beta-ZrF4 (100), ligand transfer F* + TiBr4 → Br* + TiFBr3, which hands Br to a top Zr atom (originally bonded to 6 F), 1.54 nm^2 surface supercell / RPBE//r2SCAN+rVV10 (remark: not checked against measurements) / energy of the most strongly bound state found (relative to the separated reactants): 0.88 eV / reaction energy (from the most strongly bound state found to the separated products): -0.67 eV